First-principles data

Ga diffusion along the Σ5 (310)[001] symmetric tilt grain boundary in fcc Rh was studied in GGA-PBEsol (remark: the same calculation in r2SCAN missed its lab check; may depend on the cell's width), where its Q ∥ [001] (incl. any defect formation) equals 2.23 eV, its minimum activation energy over directions, referenced to bulk diffusion equals -2.06 eV and its lowest grain-boundary diffusion activation energy relative to bulk, including the segregation energy equals -2.41 eV.

Within GGA-PBEsol, Si diffusion along the Ru(0001)/Ti-terminated TiN(111) coincidence interface (matched at 16:13 surface cells, rotated by 13.9°, TiN strained by 0.3% and 0.3%) (remark: the same calculation in r2SCAN missed its lab check; an idealized interface) is found to have a Q ∥ [21̄1̄0] (incl. any defect formation) of 3.74 eV, a Q ∥ [011̄0] (incl. any defect formation) of 3.74 eV, a minimum activation energy over directions, referenced to bulk diffusion of -0.88 eV and a lowest grain-boundary diffusion activation energy relative to bulk, including the segregation energy of -1.51 eV.

Cl diffusion along the coincidence interface of Mo(110) with bcc Ta(110) (matched at 9:8 surface cells, rotated by 19.5°, Ta strained by 1.1% and 1.1%) was studied in GGA-PBEsol (remark: the same calculation in r2SCAN missed its lab check; an idealized interface; metastable, as the host can rebuild around the defect; the defect probably lies lower away from the interface; an atom of the conductor has entered the other material), where its Q ∥ [1̄11] (incl. any defect formation) equals 3.78 eV, its Q ∥ [11̄2] (incl. any defect formation) equals 3.78 eV, its minimum activation energy over directions, referenced to bulk diffusion equals 0.62 eV and its lowest grain-boundary diffusion activation energy relative to bulk, including the segregation energy equals -1.03 eV.

interfacial diffusion of Au along the Ti-terminated Rh(111)–TiN(111) coincidence boundary (matched at 16:13 surface cells, rotated by 13.9°, TiN strained by -0.4% and -0.4%) was studied in GGA-PBEsol (remark: the same calculation in r2SCAN missed its lab check; an idealized interface; metastable, as the host can rebuild around the defect), where its Q ∥ [1̄01] (incl. any defect formation) equals 3.40 eV, its Q ∥ [12̄1] (incl. any defect formation) equals 3.40 eV, its minimum activation energy over directions, referenced to bulk diffusion equals -0.40 eV and its lowest grain-boundary diffusion activation energy relative to bulk, including the segregation energy equals -0.68 eV.